r2SCAN+rVV10 predicts that Cs$_4$KAu$_3$Cl$_2$ (cesium potassium gold chloride) [No. 99] has an elastic shear modulus of 12 GPa and an E-modulus of 29 GPa.
DFT (r2SCAN) predicts that Nb$_3$Al$_2$C$_2$ (niobium aluminum carbide) [No. 139] has an elastic shear modulus of 104 GPa and an E-modulus of 264 GPa.
DFT (r2SCAN) gives CdCN$_2$ (cadmium cyanamide) [No. 166] an elastic shear modulus of 24 GPa and an E-modulus of 65 GPa.
r2SCAN+rVV10 predicts that CsThIr$_4$Si$_4$ (cesium thorium iridium silicide) [No. 123] has an elastic shear modulus of 58 GPa and an E-modulus of 141 GPa.
DFT (r2SCAN) predicts that Rb$_5$SiO$_5$H [No. 12] has an elastic shear modulus of 14 GPa and an E-modulus of 38 GPa.
In experiments on UN (Fm-3m), the Young's modulus is 261.84 GPa (293 K). In experiments on UN (NaCl type, Fm-3m), the shear modulus is 101 GPa. DFT (r2SCAN) predicts that UN [R-3m] has an elastic shear modulus of 92 GPa and an E-modulus of 237 GPa.
r2SCAN+rVV10 predicts that Cs$_7$SiAs$_7$SeS$_{14}$ [No. 1] has an elastic shear modulus of 6 GPa and an E-modulus of 16 GPa.
DFT (r2SCAN) gives Cu2CdHfS4 [I-4] an elastic shear modulus of 19 GPa and an E-modulus of 52 GPa.
DFT (r2SCAN) gives ZnSnP$_2$ (zinc tin phosphide) [No. 26] an elastic shear modulus of 43 GPa and an E-modulus of 108 GPa.
DFT (r2SCAN) predicts that intermetallic CaScPd$_6$ [No. 123] has an elastic shear modulus of 41 GPa and an E-modulus of 112 GPa.
DFT (r2SCAN) gives MgPtAl$_2$O$_6$ (magnesium platinum aluminum oxide) [No. 2] an elastic shear modulus of 116 GPa and an E-modulus of 295 GPa.
DFT (r2SCAN) predicts that Ho3Pt2 [C2/m] has an elastic shear modulus of 30 GPa and an E-modulus of 80 GPa.
r2SCAN+rVV10 gives Li$_7$CuGa$_8$S$_{16}$ (lithium copper gallium sulfide) [No. 81] an elastic shear modulus of 26 GPa and an E-modulus of 67 GPa.
DFT (r2SCAN) gives FeTa$_4$SiB$_2$ [No. 140] an elastic shear modulus of 168 GPa and an E-modulus of 413 GPa.
DFT (r2SCAN) gives FeRhPt4 [P2/m] an elastic shear modulus of 84 GPa and an E-modulus of 225 GPa.
DFT (r2SCAN) predicts that ZnBe$_3$Te$_4$ (zinc beryllium telluride) [No. 215] has an elastic shear modulus of 37 GPa and an E-modulus of 90 GPa.
DFT (r2SCAN) predicts that Sc$_{17}$Mo$_3$TcO$_{36}$ (scandium molybdenum technetium oxide) [No. 1] has an elastic shear modulus of 78 GPa and an E-modulus of 206 GPa.
DFT (r2SCAN) predicts that PtTi4O10 [I41/a] has an elastic shear modulus of 62 GPa and an E-modulus of 168 GPa.
r2SCAN+rVV10 gives NiZnAs (nickel zinc arsenide) [No. 216] an elastic shear modulus of 32 GPa and an E-modulus of 88 GPa.
DFT (r2SCAN) predicts that Lu3TaO7 [P1] has an elastic shear modulus of 83 GPa and an E-modulus of 215 GPa.
DFT (r2SCAN) gives intermetallic VFeCo$_2$ [No. 123] an elastic shear modulus of 93 GPa and an E-modulus of 241 GPa.
DFT (r2SCAN) gives Hf3TaC4 [Pm-3m] an elastic shear modulus of 215 GPa and an E-modulus of 509 GPa.
r2SCAN+rVV10 gives ZrW$_2$O$_8$ (zirconium tungstate) [No. 11] an elastic shear modulus of 55 GPa and an E-modulus of 136 GPa.
r2SCAN+rVV10 predicts that Bi$_{10}$Se$_3$ (bismuth selenide) [No. 166] has an elastic shear modulus of 13 GPa and an E-modulus of 35 GPa.
DFT-PBEsol gives Na$_2$Hf$_3$N$_4$ (sodium hafnium nitride) [No. 166] an elastic shear modulus of 40 GPa and an E-modulus of 104 GPa.
DFT (r2SCAN) predicts that KLa8AlTi3Ta8O40 [P-1] has an elastic shear modulus of 26 GPa and an E-modulus of 65 GPa.
r2SCAN+D4 gives Mg$_2$FeRuP$_4$O$_{14}$ [No. 2] an elastic shear modulus of 55 GPa and an E-modulus of 144 GPa.
r2SCAN+U gives CuBa$_2$TeO$_6$ [No. 139] an elastic shear modulus of 65 GPa and an E-modulus of 166 GPa.
DFT (LDA) gives Al4SiC4 [Pmmn] an elastic shear modulus of 126 GPa and an E-modulus of 307 GPa.
r2SCAN+rVV10 predicts that VO$_2$F·H$_2$O [No. 7] has an elastic shear modulus of 25 GPa and an E-modulus of 63 GPa.
r2SCAN+U predicts that VSiO$_9$P$_2$ [No. 2] has an elastic shear modulus of 25 GPa and an E-modulus of 57 GPa.
DFT (r2SCAN) predicts that Be$_3$ZnSe$_3$S [No. 31] has an elastic shear modulus of 50 GPa and an E-modulus of 123 GPa.